- monoclinic Al2InN2Sb in Cm, No. 8: DFT-PBEsol calculated band gap 0.00 eV
- RbKBa2Sb2 in P-6m2, on the lattice of CsKBa2Sb2: MN12-SX calculated band gap 0.85 eV